DFT results

Compound	Symmetry	System	Functional	Remark	Result
alpha-alumina	R$\bar{3}$c	Sc dopant on an Al site (ScAl), most favourable atomic arrangement for each defect charge	HSE06	the supercell may bias an open shell's anisotropy; not checked against measurements	Fermi level above E$_V$ at which the stable charge state changes between 0 and -1, for a hydrostatic volume change of -1.5% 7.734 eV; Fermi level above E$_V$ at which the stable charge state changes between 0 and -1, for a hydrostatic volume change of +1.5% 7.596 eV; (0/-1) charge transition level above the VBM at -2% biaxial strain in the (001) plane 7.771 eV; (0/-1) charge transition level above the VBM at +2% biaxial strain in the (001) plane 7.258 eV; CTL (0/-1) from the valence band edge at -1% strain, [100] uniaxial loading, most favourable orientation 7.675 eV; CTL (0/-1) from the valence band edge at +1% strain, [100] uniaxial loading, most favourable orientation 7.593 eV
aluminum nitride (AlN)	-	Ca–Zr defect pair (CaAl–ZrAl), most favourable atomic arrangement for each defect charge	HSE06	not checked against measurements	Fermi level above E$_V$ at which the stable charge state changes between 0 and -1, for a hydrostatic volume change of -1.5% 5.099 eV; Fermi level above E$_V$ at which the stable charge state changes between 0 and -1, for a hydrostatic volume change of +1.5% 5.041 eV; (0/-1) charge transition level above the VBM at -2% biaxial strain in the (001) plane 5.408 eV; (0/-1) charge transition level above the VBM at +2% biaxial strain in the (001) plane 4.748 eV; CTL (0/-1) from the valence band edge at -1% strain, [100] uniaxial loading, most favourable orientation 5.122 eV; CTL (0/-1) from the valence band edge at +1% strain, [100] uniaxial loading, most favourable orientation 4.991 eV
cubic diamond (carbon)	-	Al–Ge defect pair (AlC–GeC), most favourable atomic arrangement for each defect charge	HSE06	the pair may not be bound	Fermi level above E$_V$ at which the stable charge state changes between +1 and 0, for a hydrostatic volume change of -1.5% 2.664 eV; Fermi level above E$_V$ at which the stable charge state changes between +1 and 0, for a hydrostatic volume change of +1.5% 2.498 eV; thermodynamic transition level +1/0 above the valence band edge for -2% biaxial strain on (001), in the most stable defect orientation 2.632 eV; thermodynamic transition level +1/0 above the valence band edge for +2% biaxial strain on (001), in the most stable defect orientation 2.136 eV; CTL (+1/0) from the valence band edge at -1% strain, [110] uniaxial loading, most favourable orientation 2.623 eV; CTL (+1/0) from the valence band edge at +1% strain, [110] uniaxial loading, most favourable orientation 2.510 eV
indium phosphide (InP)	-	Ni dopant on an In site (NiIn), most favourable atomic arrangement for each defect charge	HSE06	-	Fermi level above E$_V$ at which the stable charge state changes between 0 and -1, for a hydrostatic volume change of -1.5% 0.224 eV; Fermi level above E$_V$ at which the stable charge state changes between 0 and -1, for a hydrostatic volume change of +1.5% 0.186 eV; thermodynamic transition level 0/-1 above the valence band edge for -2% biaxial strain on (001), in the most stable defect orientation 0.137 eV; thermodynamic transition level 0/-1 above the valence band edge for +2% biaxial strain on (001), in the most stable defect orientation 0.024 eV; CTL (0/-1) from the valence band edge at -1% strain, [110] uniaxial loading, most favourable orientation 0.149 eV; CTL (0/-1) from the valence band edge at +1% strain, [110] uniaxial loading, most favourable orientation 0.143 eV
zinc-blende boron nitride	-	Be–vacancy defect pair (BeB–VB), most favourable atomic arrangement for each defect charge	HSE06	the pair may not be bound; not checked against measurements	Fermi level above E$_V$ at which the stable charge state changes between -1 and -2, for a hydrostatic volume change of -1.5% 2.787 eV; Fermi level above E$_V$ at which the stable charge state changes between -1 and -2, for a hydrostatic volume change of +1.5% 2.731 eV; thermodynamic transition level -1/-2 above the valence band edge for -2% biaxial strain on (001), in the most stable defect orientation 2.602 eV; thermodynamic transition level -1/-2 above the valence band edge for +2% biaxial strain on (001), in the most stable defect orientation 2.457 eV; CTL (-1/-2) from the valence band edge at -1% strain, [110] uniaxial loading, most favourable orientation 2.702 eV; CTL (-1/-2) from the valence band edge at +1% strain, [110] uniaxial loading, most favourable orientation 2.644 eV
4H-silicon carbide	-	Al–F defect pair (AlSi–FC), most favourable atomic arrangement for each defect charge	HSE06	not checked against measurements	Fermi level above E$_V$ at which the stable charge state changes between +2 and 0, for a hydrostatic volume change of -1.5% 1.468 eV; Fermi level above E$_V$ at which the stable charge state changes between +2 and 0, for a hydrostatic volume change of +1.5% 1.461 eV; (+2/0) charge transition level above the VBM at -2% biaxial strain in the (001) plane 1.279 eV; (+2/0) charge transition level above the VBM at +2% biaxial strain in the (001) plane 1.437 eV; CTL (+2/0) from the valence band edge at -1% strain, [100] uniaxial loading, most favourable orientation 1.342 eV; CTL (+2/0) from the valence band edge at +1% strain, [100] uniaxial loading, most favourable orientation 1.434 eV
C-type yttrium oxide	-	vanadium dopant on an Y site, most favourable atomic arrangement for each defect charge	HSE06	the supercell may bias an open shell's anisotropy; a doubtful electronic state; not checked against measurements	Fermi level above E$_V$ at which the stable charge state changes between 0 and -1, for a hydrostatic volume change of -1.5% 4.223 eV; Fermi level above E$_V$ at which the stable charge state changes between 0 and -1, for a hydrostatic volume change of +1.5% 4.016 eV; thermodynamic transition level 0/-1 above the valence band edge for -2% biaxial strain on (001), in the most stable defect orientation 4.233 eV; thermodynamic transition level 0/-1 above the valence band edge for +2% biaxial strain on (001), in the most stable defect orientation 3.940 eV; CTL (0/-1) from the valence band edge at -1% strain, [110] uniaxial loading, most favourable orientation 4.151 eV; CTL (0/-1) from the valence band edge at +1% strain, [110] uniaxial loading, most favourable orientation 4.085 eV
gallium nitride (GaN)	-	Ca–S defect pair (CaGa–SN), most favourable atomic arrangement for each defect charge	HSE06	not checked against measurements	Fermi level above E$_V$ at which the stable charge state changes between +1 and 0, for a hydrostatic volume change of -1.5% 0.310 eV; Fermi level above E$_V$ at which the stable charge state changes between +1 and 0, for a hydrostatic volume change of +1.5% 0.323 eV; (+1/0) charge transition level above the VBM at -2% biaxial strain in the (001) plane 0.296 eV; (+1/0) charge transition level above the VBM at +2% biaxial strain in the (001) plane 0.213 eV; CTL (+1/0) from the valence band edge at -1% strain, [100] uniaxial loading, most favourable orientation 0.279 eV; CTL (+1/0) from the valence band edge at +1% strain, [100] uniaxial loading, most favourable orientation 0.288 eV
silicon (Si)	-	Au–F defect pair ($\mathrm{Au_{Si}}$–$\mathrm{F_{i}}$), most favourable atomic arrangement for each defect charge	HSE06	the spin is unsure	Fermi level above E$_V$ at which the stable charge state changes between 0 and -1, for a hydrostatic volume change of -1.5% 0.887 eV; Fermi level above E$_V$ at which the stable charge state changes between 0 and -1, for a hydrostatic volume change of +1.5% 0.897 eV; CTL (0/-1) from the valence band edge at -1% strain, [110] uniaxial loading, most favourable orientation 0.792 eV; CTL (0/-1) from the valence band edge at +1% strain, [110] uniaxial loading, most favourable orientation 0.842 eV
CuAu-type As$_2$GaIn	-	Be–vacancy defect pair (BeGa–VAs), atomically ordered alloy, global-minimum geometry for each charge state q	HSE06	a charge isn't stable at this strain; not checked against measurements	Fermi level above E$_V$ at which the stable charge state changes between +2 and 0, for a hydrostatic volume change of -1.5% -0.031 eV; (+2/0) charge transition level above the VBM at -2% biaxial strain in the (001) plane -0.180 eV; Fermi level above E$_V$ at which the stable charge state changes between +2 and 0, for the lowest-energy defect orientation at -1% strain under uniaxial stress along [100], indexed on the tetragonal cell -0.045 eV
rutile SnO2	P42/mnm	Ga on Sn's site next to Sb on Sn's site, in its lowest form at each charge	HSE06	the supercell may bias an open shell's anisotropy; not checked against measurements	Fermi level above E$_V$ at which the stable charge state changes between +1 and 0, for a hydrostatic volume change of -1.5% 0.350 eV; Fermi level above E$_V$ at which the stable charge state changes between +1 and 0, for a hydrostatic volume change of +1.5% 0.397 eV; (+1/0) charge transition level above the VBM at -2% biaxial strain in the (001) plane 0.352 eV; (+1/0) charge transition level above the VBM at +2% biaxial strain in the (001) plane 0.404 eV; defect level E(+1/0) − E$_v$, uniaxially stressed along [100] to -1% strain 0.374 eV; defect level E(+1/0) − E$_v$, uniaxially stressed along [100] to +1% strain 0.378 eV